DFT results

crystal & symmetry & system & method & remark & result \\
\hline
SiIOC(CH3)(CHC(CH3)(O)) adsorbed on Ni/Si-terminated NiSi(111) & - & - & r2SCAN+rVV10//rev-vdW-DF2 & the same calculation in rev-vdW-DF2 missed its lab check & formation energy referenced to gas-phase CH4, H2O, SiH4, HI and H2 2.00 eV \\
Mo (molybdenum) & Im-3m & Sn impurity on the (110) surface, (5 4 -1) vicinal slab, no reconstruction, steps ∥ [1-11], terraces 11.5 Å across, 1 step-bound Sn adatom/8.1 Å of step & PBEsol & converged only to about 0.04 eV & work function minus that of the bare surface 0.06 eV \\